According to SCAN+rVV10, CoIr9Ru2 [P4/mmm] (at 1.5 gigapascals) has a density of states within about 0.4 eV of the Fermi energy of 0.882 states/eV per atom, a spin polarization near the Fermi level of -1.60 % and a largest atomic spin magnetic moment of 2.021 μB.
According to DFT-r2SCAN, Fe7Pd9 [I4/mmm] (remark: not the ground state) has a density of states within about 0.4 eV of the Fermi energy of 0.944 states/eV per atom, a spin polarization near the Fermi level of -17.70 % and a largest atomic spin magnetic moment of 3.429 μB.
At the DFT-PBEsol level, ZrPtS4 [I41md] shows a density of states within about 0.4 eV of the Fermi energy of 0.442 states/eV per atom.
According to DFT-PBEsol, CsUAuTe3 [Cmcm] (+2.4% biaxial strain in the (010) plane) has a density of states within about 0.4 eV of the Fermi energy of 1.070 states/eV per atom, a spin polarization near the Fermi level of 99.31 %, a largest atomic spin magnetic moment of 2.078 μB, an E_strain of 6.611 meV per atom and an avg. in-plane stress (+ = tension) of 1.153 GPa.
At the DFT-PBEsol level, Sn2Pd3Ni3 [P2_1/m] (+1.5% shear, axes [001] and [010]) shows a density of states within about 0.4 eV of the Fermi energy of 0.687 states/eV per atom, an E_strain of 0.641 meV per atom and a shear stress σ_s of 0.954 GPa.
According to vdW-DF-cx, NbTiC [P3m1] (P3m1 ordering, 25% unlike pairs) has a density of states within about 0.4 eV of the Fermi energy of 0.782 states/eV per atom.
At the DFT (LDA) level, AlTiB4 [P6/mmm] shows a density of states within about 0.4 eV of the Fermi energy of 0.207 states/eV per atom.
At the DFT-HSE06 level, ordered Ti2IrSi1.5Ge0.5 [Amm2] shows a density of states within about 0.4 eV of the Fermi energy of 0.314 states/eV per atom.
At the DFT-HSE06 level, PtSbS [P2_13] (at 6 gigapascals) shows a density of states within about 0.4 eV of the Fermi energy of 0.323 states/eV per atom.
At the DFT (LDA) level, Si9C7 [P3m1] (at 8 gigapascals) shows a density of states within about 0.4 eV of the Fermi energy of 0.176 states/eV per atom.
At the EV93 level, Fe12Si5 [R32] shows a density of states within about 0.4 eV of the Fermi energy of 0.760 states/eV per atom, a spin polarization near the Fermi level of -39.62 % and a largest atomic spin magnetic moment of 2.585 μB.
According to DFT-HSE06, Ni12Zr2Si7 [P-3] (-1.2% isotropic strain within the (11-20) plane) has a density of states within about 0.4 eV of the Fermi energy of 0.335 states/eV per atom, an E_strain of 3.091 meV per atom and an avg. in-plane stress (+ = tension) of -3.565 GPa.
At the LAK level, HfGa2-type Al2Ti ((001) biaxial strain, ε_∥ = +1.5%, ε_⊥ = 0) shows a density of states within about 0.4 eV of the Fermi energy of 0.410 states/eV per atom.
At the DFT-PBEsol level, NbCo3 [R-3m] shows a density of states within about 0.4 eV of the Fermi energy of 1.102 states/eV per atom.
At the DFT-PBEsol level, Ni6Pd2CoFe3 [P4mm] (+1.5% isotropic strain within the (110) plane) shows a density of states within about 0.4 eV of the Fermi energy of 0.856 states/eV per atom, a spin polarization near the Fermi level of -57.35 %, a largest atomic spin magnetic moment of 3.001 μB, an E_strain of 6.864 meV per atom and an avg. in-plane stress (+ = tension) of 6.253 GPa.
According to DFT-r2SCAN, Mn3PdPt2 [P3m1] (ferromagnetic) has a density of states within about 0.4 eV of the Fermi energy of 0.710 states/eV per atom, a spin polarization near the Fermi level of -21.63 % and a largest atomic spin magnetic moment of 3.993 μB.
At the DFT-r2SCAN level, PdNiPt10 [Cm] (remark: doubtful) shows a density of states within about 0.4 eV of the Fermi energy of 0.965 states/eV per atom, a spin polarization near the Fermi level of -5.89 % and a largest atomic spin magnetic moment of 1.163 μB.
According to DFT-r2SCAN, Sr2NiO3F [P4/nmm] has a density of states within about 0.4 eV of the Fermi energy of 0.225 states/eV per atom, a spin polarization near the Fermi level of 52.93 %, an arithmetic mean of the Voigt and Reuss shear moduli of 56.59 GPa, a Hill Young's modulus E_H of 145.5 GPa, an elastic stiffness constant C11 of 197.6 GPa and an elastic stiffness constant C12 of 76.95 GPa.
According to DFT (LDA), CrIn2Se2S2 [Imma] (spins alternating (110) planes) has a density of states within about 0.4 eV of the Fermi energy of 0.327 states/eV per atom and a largest atomic spin magnetic moment of 3.569 μB.
According to HSE12, PtFeBaP2 [F222] has a density of states within about 0.4 eV of the Fermi energy of 0.306 states/eV per atom and a largest atomic spin magnetic moment of 3.147 μB.
At the TPSS level, Ga6Zn6Mn [C2/m] shows a density of states within about 0.4 eV of the Fermi energy of 0.415 states/eV per atom, a spin polarization near the Fermi level of -24.31 % and a largest atomic spin magnetic moment of 2.763 μB.
At the DFT-PBEsol level, Ta4BaO6 [P4/mmm] shows a density of states within about 0.4 eV of the Fermi energy of 0.208 states/eV per atom, an arithmetic mean of the Voigt and Reuss shear moduli of 132.3 GPa, a Hill Young's modulus E_H of 330.9 GPa, an elastic stiffness constant C11 of 504.7 GPa, an elastic stiffness constant C12 of 105.2 GPa and an elastic stiffness constant C13 of 114.1 GPa.
At the DFT-PBEsol level, InAl2Fe3Co6 [Immm] (-2.25% [100] uniaxial strain) shows a density of states within about 0.4 eV of the Fermi energy of 0.518 states/eV per atom, a spin polarization near the Fermi level of -15.23 %, a largest atomic spin magnetic moment of 2.778 μB, an E_strain of 4.809 meV per atom and an applied uniaxial stress (σ > 0 for tension) of -5.630 GPa.
According to AM05, Hg2SnPb3Te6 [P3m1] has a density of states within about 0.4 eV of the Fermi energy of 0.265 states/eV per atom.